Calculated properties

At the GLLB-SC level, hexagonal ZnTe [#186] (uniaxial strain ∥ [11-20]: -2%) shows an orientationally averaged effective hole mass (harmonic average) of 0.264 mₑ. Experiment gives unstrained ZnTe (phase not stated) a hole mass of 0.6 m_e (300 K, zincblende and wurtzite not distinguished). At the PET-OMat-S (machine-learned potential) level, Pb3SnS4 [#65] (P = 1.5 GPa) shows a cell volume per atom of 25.8 A^3/atom. At the hybrid DFT (HSE06) level, Cs2NaVClF5 [#107] shows a formation energy from the elements of -2.92 eV atom⁻¹. According to rVV10, KAsSeTe [R3m] has a cell volume per atom of 30.2 A^3/atom. According to hybrid DFT (HSE06), Pb3Ge7 [#119] has a calculated band gap of 0.00 eV. At the hybrid DFT (HSE06) level, Cs3SO4H [P-43m] shows a calculated band gap of 3.82 eV. According to rVV10, C4H20Cl6Ir2O6 [P-1] (+1.5% uniaxial strain along [100]) (remark: doubtful) has an orientationally averaged effective hole mass (harmonic average) of 8.631 mₑ. According to DSH, C26H26Br2N2S3 [P-1] has a calculated minimum vertical band gap of 2.055 eV.